First-principles data

Calculations on K₃RbCs₄Cl₈ in R3̄m, #166 with r²SCAN+rVV10 yield an electron density of states mass of 0.43 m_e, an effective density of conduction states at 300 K of 7.2e+18 per cm³, a distance to the next conduction band of 0.36 eV, a hole mass of 5.5 m_e, a hole density of states mass of 9.8 m_e and an effective density of valence states at 300 K of 7.7e+20 per cm³.
With r2SCAN, we obtain for Ag<sub>2</sub>Zn<sub>5</sub>Ga in I4mm a colour CIELAB (L*) of 91, a colour CIELAB (a*) of 2, a colour CIELAB (b*) of 0.00 and a colour CIELAB (C*) of 2.
With r2SCAN, we obtain for Pr<sub>3</sub>Os in Pnma a volume of 30 Å³ per atom.
With r2SCAN, we obtain for AgCuIn<sub>2</sub>S<sub>4</sub> in I-4 an electron mass (in the ab plane) of 0.12 m_e and an electron mass (along c) of 0.11 m_e.
With r²SCAN+rVV10, we obtain for C<sub>6</sub>H<sub>6</sub>CaCl<sub>2</sub>N<sub>2</sub>O in Pc a formation energy of -0.6 eV per atom.
Calculations on Ca<sub>3</sub>Pd<sub>8</sub>In in R3m with r2SCAN yield a width of hyperbolic range of 0.00 eV and a mean interband ε2 from 800 to 2500 nm of 50.
Calculations on KLi<sub>3</sub>GeO<sub>4</sub> in P-1 with r2SCAN yield a gap slope with pressure of 64.3 meV/GPa, a calculated gap slope with log volume of -4.35 eV, a calculated least direct gap slope with log volume of -4.34 eV and a hydrostatic bulk modulus of 67.7 GPa.
With r2SCAN, we obtain for Hf2RhGe2 in P4/mbm a field gradient Vzz (Ge) of 7.13 ×10²¹ V/m², a field gradient's asymmetry (Ge) of 0.40, a quadrupole coupling size (Ge) of 33.8 MHz and a highest NQR line (Ge) of 5.56 MHz.
With r2SCAN, we obtain for K<sub>3</sub>CdPu<sub>2</sub>O<sub>9</sub> in P-3m1 a magnetisation of 0.051 T.
Calculations on CaAl<sub>2</sub>Sn<sub>2</sub> in P-3m1 with r2SCAN yield a mean Bader charge (Ca) of 1.40 e, a mean Bader charge (Al) of 1.32 e and a mean Bader charge (Sn) of -2.01 e.
With r2SCAN, we obtain for La<sub>5</sub>Ag<sub>4</sub>Sn in P4/mmm (remark: metallic, and in good metals electrons carry most of the heat) a bulk over shear modulus of 4.32, a longitudinal sound speed of 3.12 km/s, a transverse sound speed of 1.31 km/s, a mean sound speed of 1.48 km/s, a Debye temperature of 145 K and a minimum lattice thermal conductivity of 0.34 W/(m K).
With r2SCAN, we obtain for La<sub>3</sub>Si<sub>5</sub> in P-62c an interband ε2 (3 eV) of 12 and an interband ε2 (5 eV) of 9.4.
With r2SCAN, we obtain for ZrNiPt<sub>6</sub> in C2/m an electrons per atom (filled shells, Zr 4d) of 2.9, a band centre from the Fermi level (filled shells, Zr 4d) of -3.43 eV, an electrons per atom (filled shells, Ni 3d) of 8.7, a band centre from the Fermi level (filled shells, Ni 3d) of -1.92 eV, an electrons per atom (filled shells, Pt 5d) of 9.0 and a band centre from the Fermi level (filled shells, Pt 5d) of -3.35 eV.
Calculations on Y2Cu2Ga in C2/c with r2SCAN yield an electrons per atom (filled shells, Ga 4p) of 2.8 and a band centre from the Fermi level (filled shells, Ga 4p) of -2.30 eV.
With r²SCAN+rVV10, we obtain for BiInSn2Br8 in P-1 a quadrupole coupling size (In) of 56.7 MHz, a highest NQR line (In) of 9.38 MHz, a field gradient Vzz (Sn) of -9.17 ×10²¹ V/m² and a field gradient's asymmetry (Sn) of 0.14.
With r2SCAN, we obtain for Ca2Pt4InAl3 in P-4m2 a calculated band gap of 0.0 eV.